crystal, system, theory, remark, "Zn segregation energy relative to the central layer of the film, negative for favorable segregation [eV per Zn]"
a free-standing (-111) film of 6 cation layers cut from monoclinic (P21/c) ZrO2, "bare, doped with 1 Zn for Zr and 1 O vacancy per 44 Å² cell, dopants in the outermost cation layer", LDA on r2SCAN+rVV10 geometries, the same calculation in r2SCAN+rVV10 missed its lab check, -1.914